Calculated properties

amorphous HfO₂ surface with an OH density of 6.7 nm⁻², reaction O-H* + SiMe3(NMe2) → O-SiMe3* + HNMe2 (SiMe3(NMe2) = (dimethylamino)trimethylsilane), 1.19 nm² cell, gas at 10 Pa by transition-state theory on optB88-vdW//r2SCAN+rVV10 (remark: r2SCAN+rVV10 missed its lab check on sticking probabilities; one patch of a glass that a learned potential made; other bonds change too) -> log10 of net reaction events per site per second at 150 °C, disregarding competing reactions 0.5, log10 of net reaction events per site per second at 250 °C, disregarding competing reactions -0.3, log10 of net reaction events per site per second at 350 °C, disregarding competing reactions -0.8, log10 of net reaction events per site per second at 450 °C, disregarding competing reactions -1.1
hydroxylated (0001) surface of hexagonal La₂O₃ with 10.0 OH groups per nm², reaction O-H* + SiMe3(NMe2) → O-SiMe3* + HNMe2 (SiMe3(NMe2) = (dimethylamino)trimethylsilane), 1.20 nm² cell, gas at 10 Pa by transition-state theory on r2SCAN+rVV10 (remark: this method missed its lab check on sticking probabilities; the slab has a lower form; the surface has many forms, and lower ones may exist) -> log10 of net reaction events per site per second at 150 °C, disregarding competing reactions -6.2, log10 of net reaction events per site per second at 250 °C, disregarding competing reactions -5.6, log10 of net reaction events per site per second at 350 °C, disregarding competing reactions -5.2, log10 of net reaction events per site per second at 450 °C, disregarding competing reactions -4.9
clean W(110), reaction Hf(MeCp)2Me(OMe) → C14H19HfO* + H* (by C-H scission; Hf(MeCp)2Me(OMe) = methoxo(methyl)bis(methylcyclopentadienyl)hafnium) at a full inhibitor layer of (dimethylamino)trimethylsilane (bound by SiMe3(NMe2) → SiC5H14N* + ½ H2; 2.0 per nm²), 1.48 nm² cell, gas at 10 Pa by transition-state theory on rev-vdW-DF2//r2SCAN+rVV10 (remark: not checked against measurements; assumes that the H is carried off; from a constrained structure, not a true saddle; the inhibitors move aside, over an unknown barrier; the top may be a constrained point on the way into the layer; with estimated vibrations) -> log10 of net reaction events per site per second at 150 °C, disregarding competing reactions -8.2, log10 of net reaction events per site per second at 250 °C, disregarding competing reactions -7.6, log10 of net reaction events per site per second at 350 °C, disregarding competing reactions -7.1
TiN(111) capped by 1 ML O in the next-layer N positions, with one in three O bearing H, reaction O-H* + MoO2Cl2 → O-MoO2Cl* + HCl at a full inhibitor layer of trimethoxy(propyl)silane (bound by Si(nPr)(OMe)3 + H* → SiC5H13O2* + CH4O; 1.8 per nm²), less one molecule per cell,, 1.62 nm² cell, gas at 10 Pa by transition-state theory on r2SCAN+rVV10 (remark: not checked against measurements; from a constrained structure, not a true saddle; the products lie above the transition state; with estimated vibrations) -> log10 of net reaction events per site per second at 250 °C, disregarding competing reactions 4.2, log10 of net reaction events per site per second at 400 °C, disregarding competing reactions 4.1, log10 of net reaction events per site per second at 550 °C, disregarding competing reactions 4.0
clean Ru(0001), reaction [C4H9S]* + AlCl3 → Cl* + [C4H9S]AlCl2* at a full inhibitor layer of butanethiol (bound by BuSH → C4H9S* + ½ H2; 5.7 per nm²), less one molecule per cell,, 1.57 nm² cell, gas at 10 Pa by transition-state theory on rev-vdW-DF2//r2SCAN+rVV10 (remark: not checked against measurements; a higher saddle may lie on the way; an unconfirmed saddle; the product can fall back, so it assumes a further step that takes 1 s; the separated products may be too high; with estimated vibrations) -> log10 of net reaction events per site per second at 150 °C, disregarding competing reactions -7.9, log10 of net reaction events per site per second at 250 °C, disregarding competing reactions -6.4, log10 of net reaction events per site per second at 350 °C, disregarding competing reactions -5.4
Si0.5Ge0.5(100)-(2×1), with one H on each dimer atom, reaction Ge-H* + SiH3Me → Ge-SiH2Me* + H2 (SiH3Me = methylsilane), 1.22 nm² cell, gas at 10 Pa by transition-state theory on HSE06-D3(BJ)//r2SCAN+rVV10 (remark: r2SCAN+rVV10 missed its lab check on sticking probabilities; one random arrangement of the alloy) -> log10 of net reaction events per site per second at 150 °C, disregarding competing reactions -17.9, log10 of net reaction events per site per second at 250 °C, disregarding competing reactions -14.1, log10 of net reaction events per site per second at 350 °C, disregarding competing reactions -11.5, log10 of net reaction events per site per second at 450 °C, disregarding competing reactions -9.6
model native oxide of Cu: Cu₂O(100), bridging OH coverage 5.6 per nm², reaction O-H* + Ru(EtCp)(NC4H4) → O-Ru(EtCp)* + pyrrole (Ru(EtCp)(NC4H4) = (ethylcyclopentadienyl)(pyrrolyl)ruthenium), 1.43 nm² cell, gas at 10 Pa by transition-state theory on rev-vdW-DF2//r2SCAN+rVV10 (remark: this method missed its lab check on sticking probabilities; a higher saddle may lie on the way) -> log10 of net reaction events per site per second at 150 °C, disregarding competing reactions -5.9, log10 of net reaction events per site per second at 250 °C, disregarding competing reactions -5.1, log10 of net reaction events per site per second at 350 °C, disregarding competing reactions -4.5, log10 of net reaction events per site per second at 450 °C, disregarding competing reactions -4.0
clean Cu(111), reaction HfCp(NMe2)3 → C11H22HfN3* + H* (by C-H scission; HfCp(NMe2)3 = (cyclopentadienyl)tris(dimethylamido)hafnium) at a full inhibitor layer of hexafluoroacetylacetone (enol) (bound by Hhfac → C5HO2F6* + ½ H2; 2.7 per nm²), less one molecule per cell,, 1.48 nm² cell, gas at 10 Pa by transition-state theory on r2SCAN+rVV10 (remark: not checked against measurements; a product has no bond to the surface, and might desorb; an unconfirmed saddle; assumes that the H is carried off; the inhibitors move aside, over an unknown barrier; with estimated vibrations) -> log10 of net reaction events per site per second at 150 °C, disregarding competing reactions 4.1, log10 of net reaction events per site per second at 250 °C, disregarding competing reactions 3.9, log10 of net reaction events per site per second at 350 °C, disregarding competing reactions 3.3
amorphous SiO₂ surface with an OH density of 4.1 nm⁻², reaction [C2H3O2]* + Hf(MeCp)2Me2 → Me* + [C2H3O2]Hf(MeCp)2Me (Hf(MeCp)2Me2 = dimethylbis(methylcyclopentadienyl)hafnium) at a full inhibitor layer of acetic acid (bound by AcOH + OH* → C2H3O2* + H2O; 3.4 per nm²), less one molecule per cell,, 1.45 nm² cell, gas at 10 Pa by transition-state theory on rev-vdW-DF2//r2SCAN+rVV10 (remark: not checked against measurements; from a constrained structure, not a true saddle; one patch of a glass that a learned potential made; the slab has a lower form; with estimated vibrations) -> log10 of net reaction events per site per second at 150 °C, disregarding competing reactions -10.6, log10 of net reaction events per site per second at 250 °C, disregarding competing reactions -9.2, log10 of net reaction events per site per second at 350 °C, disregarding competing reactions -8.3
amorphous Si₃N₄ surface with 4.3 NH₂ nm⁻² and 4.3 NH nm⁻², reaction [C2H2N3]* + MoCl5 → Cl* + [C2H2N3]MoCl4 at a full inhibitor layer of 1,2,4-triazole (bound by triazole + NH2* → C2H2N3* + NH3; 3.4 per nm²), less one molecule per cell,, 1.16 nm² cell, gas at 10 Pa by transition-state theory on r2SCAN+rVV10 (remark: not checked against measurements; its edge-sharing tetrahedra may be unusually reactive; one patch of a glass that a learned potential made; the slab has a lower form; with estimated vibrations) -> log10 of net reaction events per site per second at 250 °C, disregarding competing reactions -6.8, log10 of net reaction events per site per second at 400 °C, disregarding competing reactions -4.5, log10 of net reaction events per site per second at 550 °C, disregarding competing reactions -3.9
amorphous TiO₂ surface with an OH density of 4.1 nm⁻², reaction Mo(MeCp)(CO)2(NO) → Mo(CO)2(NO)* + MeCp* (Mo(MeCp)(CO)2(NO) = dicarbonyl(methylcyclopentadienyl)(nitrosyl)molybdenum), 1.46 nm² cell, gas at 10 Pa by transition-state theory on HSE06-D3(BJ)//r2SCAN+rVV10 (remark: r2SCAN+rVV10 missed its lab check on sticking probabilities; a lower path may exist; one patch of a glass that a learned potential made; the product can fall back, so it assumes a further step that takes 1 s; the saddle may be that of another motion; with estimated vibrations) -> log10 of net reaction events per site per second at 150 °C, disregarding competing reactions -11.2, log10 of net reaction events per site per second at 250 °C, disregarding competing reactions -11.1, log10 of net reaction events per site per second at 350 °C, disregarding competing reactions -11.6, log10 of net reaction events per site per second at 450 °C, disregarding competing reactions -12.0
amorphous Al2O3 with 7.2 OH per nm², reaction MoCl5 → MoCl4* + Cl* at a full inhibitor layer of 1,3-diisopropylimidazol-2-ylidene (bound by IiPr → IiPr*; 0.9 per nm²), 1.11 nm² cell, gas at 10 Pa by transition-state theory on HSE06-D3(BJ)//r2SCAN+rVV10 (remark: not checked against measurements; a product has no bond to the surface, and might desorb; a surface atom is drawn up, over an unknown barrier; from a constrained structure, not a true saddle; one patch of a glass that a learned potential made; the product can fall back, so it assumes a further step that takes 1 s; the slab has a lower form; with estimated vibrations) -> log10 of net reaction events per site per second at 250 °C, disregarding competing reactions 3.3, log10 of net reaction events per site per second at 400 °C, disregarding competing reactions 4.0, log10 of net reaction events per site per second at 550 °C, disregarding competing reactions 1.9
wurtzite-type CoO(0001) surface with a bridging OH coverage of 5.7 nm⁻² (model of the native oxide of Co), reaction HfCl4 → HfCl3* + Cl* at a full inhibitor layer of butanethiol (bound by BuSH + OH* → C4H9S* + H2O; 5.7 per nm²), 1.40 nm² cell, gas at 10 Pa by transition-state theory on HSE06-D3(BJ)//r2SCAN+rVV10 (remark: not checked against measurements; a structure isn't fully relaxed; from a constrained structure, not a true saddle; the final products' energy is unknown; with estimated vibrations) -> log10 of net reaction events per site per second at 150 °C, disregarding competing reactions -33.7, log10 of net reaction events per site per second at 250 °C, disregarding competing reactions -27.5, log10 of net reaction events per site per second at 350 °C, disregarding competing reactions -23.2
clean Mo(110), reaction MoCl5 → MoCl4* + Cl* at a full inhibitor layer of phenol (bound by phenol → C6H5O* + ½ H2; 2.6 per nm²), 1.54 nm² cell, gas at 10 Pa by transition-state theory on rev-vdW-DF2//r2SCAN+rVV10 (remark: not checked against measurements; each molecule is taken to wait as the bound ion; the adsorbed precursor is ionized, so this holds only at about one per cell; the product can fall back, so it assumes a further step that takes 1 s; with estimated vibrations) -> log10 of net reaction events per site per second at 250 °C, disregarding competing reactions -9.1, log10 of net reaction events per site per second at 400 °C, disregarding competing reactions -10.2, log10 of net reaction events per site per second at 550 °C, disregarding competing reactions -10.9
bare C54-TiSi2(001), reaction MoCl5 → MoCl4* + Cl* at a full inhibitor layer of trimethoxy(propyl)silane (bound by Si(nPr)(OMe)3 → SiC5H13O2* + CH3O*; 1.3 per nm²), 1.57 nm² cell, gas at 10 Pa by transition-state theory on optB88-vdW//r2SCAN+rVV10 (remark: not checked against measurements; an unconfirmed saddle; other bonds change too; the inhibitors move aside, over an unknown barrier; the product can fall back, so it assumes a further step that takes 1 s; the slab has a lower form; with estimated vibrations) -> log10 of net reaction events per site per second at 250 °C, disregarding competing reactions 3.9, log10 of net reaction events per site per second at 400 °C, disregarding competing reactions 3.5, log10 of net reaction events per site per second at 550 °C, disregarding competing reactions 3.3
amorphous InGaZnO4 with 6.9 OH per nm², reaction aniline → NHPh* + H* (by N-H scission), 1.16 nm² cell, gas at 10 Pa by transition-state theory on optB88-vdW//r2SCAN+rVV10 (remark: r2SCAN+rVV10 missed its lab check on sticking probabilities; one patch of a glass that a learned potential made; the product can fall back, so it assumes a further step that takes 1 s; the slab has a lower form; with estimated vibrations) -> log10 of net reaction events per site per second at 150 °C, disregarding competing reactions 1.1, log10 of net reaction events per site per second at 250 °C, disregarding competing reactions -1.8, log10 of net reaction events per site per second at 350 °C, disregarding competing reactions -3.7, log10 of net reaction events per site per second at 450 °C, disregarding competing reactions -5.1
bare Co(0001), reaction Hacac → C5H7O2* + H* (by C-H scission; Hacac = acetylacetone (enol)), 0.84 nm² cell, gas at 10 Pa by transition-state theory on optB88-vdW//r2SCAN+rVV10 (remark: r2SCAN+rVV10 missed its lab check on sticking probabilities; assumes that the H is carried off) -> log10 of net reaction events per site per second at 150 °C, disregarding competing reactions 4.4, log10 of net reaction events per site per second at 250 °C, disregarding competing reactions 4.0, log10 of net reaction events per site per second at 350 °C, disregarding competing reactions 3.2, log10 of net reaction events per site per second at 450 °C, disregarding competing reactions 2.5
hydroxylated monoclinic ZrO₂(1̄11) with 4.5 bridging OH nm⁻², reaction O-H* + Ru(tmm)(CO)3 → O-Ru(CO)3(tmm·H)* (Ru(tmm)(CO)3 = tricarbonyl(trimethylenemethane)ruthenium) at a full inhibitor layer of butanethiol (bound by BuSH + OH* → C4H9S* + H2O; 3.0 per nm²), 1.33 nm² cell, gas at 10 Pa by transition-state theory on rev-vdW-DF2//r2SCAN+rVV10 (remark: not checked against measurements; other bonds change too; the product can fall back, so it assumes a further step that takes 1 s; with estimated vibrations) -> log10 of net reaction events per site per second at 150 °C, disregarding competing reactions -15.5, log10 of net reaction events per site per second at 250 °C, disregarding competing reactions -15.1, log10 of net reaction events per site per second at 350 °C, disregarding competing reactions -14.8